First-principles data

PET-OMat-S (machine-learned potential) gives BaMgS2 (Pmmn) a formation energy of -1.75 eV per atom.

r2SCAN+D3(BJ)-ATM gives Pd3V2S8 (P-3m1) a formation energy of -0.74 eV per atom.

SevenNet-0 (machine-learned potential) gives PdPt5NiSn (Pmmm) a formation energy of -0.21 eV per atom.

HSE predicts that Ag4GeSe8TiZn2 (C2, No. 5) has a formation energy of -0.58 eV per atom.

MACE-MPA-0 (machine-learned potential) predicts that Mg2Cd2S3Se (Pmmm) has a formation energy of -0.91 eV per atom.

LDA predicts that BaRh2Zn2 (I4/mmm, No. 139) (remark: doubtful: it includes the strain energy of another functional's geometry) has a formation energy of -0.22 eV per atom.

HSE gives PbSn2HgTe4 (P2/m) a formation energy of -0.25 eV per atom.

r²SCAN predicts that Cd5STe4 (C2/m) has a formation energy of -0.44 eV per atom.

r²SCAN gives KNaO4PTl (I-4, No. 82) a formation energy of -2.14 eV per atom.

GGA-PBEsol predicts that In3O6Sc (R-3, No. 148) has a formation energy of -2.13 eV per atom.

LDA predicts that Nb2SSe2Sn2Te5 (Cm, No. 8) (remark: doubtful: it includes the strain energy of another functional's geometry) has a formation energy of -0.36 eV per atom.

optB88-vdW predicts that Li8OS3 (Pm-3m, No. 221) has a formation energy of -1.60 eV per atom.